Formula  Symmetry  System  Functional  net Bader charge on Hf in the ground state [e]  Shift in the QTAIM atomic charge of Hf from its value in the defect-free crystal [e]
ordered Hf0.5Zr0.5O2  Pc  Ga_Hf defect, polar orthorhombic phase, Hf and Zr in alternate (001) planes, charge -1, atom: Hf with 7 O at 2.03 to 2.28 Å, 3.7 Å from the defect  r2SCAN  2.66  -0.01